compound; system; theory; remark; d_min(Si–O) [angstrom]; distance from Si to its farthest bonded O neighbor [angstrom]; d(Si–C_ads) [angstrom]
SiO2 (amorphous, dried, strained and exposed Si, free OH: 1.4/nm²); "surface Si atom (bonded to 3 O, and to C of the adsorbate; 1.4 Å below the adsorbate-free surface's top heavy atom) beside reacted GaEt3 (split into C4H10Ga (on O) and C2H5 (on Si)), adsorbed at an areal density of 0.69/nm²"; r²SCAN+rVV10; "one small patch, and a learned potential made the glass; the surface is metastable, as it has a lower form; other products may be lower"; 1.63; 1.65; 1.85